Formula  Symmetry  Case  Method  Remark  Energy of substitution [eV]
Ru6CoAg  P4/mmm  Cd substituting for Ag, 1 in 4  mBEEF  doubtful: it includes the strain energy of another functional's geometry  0.01
BiMg₂O₆Sc  R3  Sb replacing Bi, 1 in 4  mBEEF  doubtful: it includes the strain energy of another functional's geometry  -2.66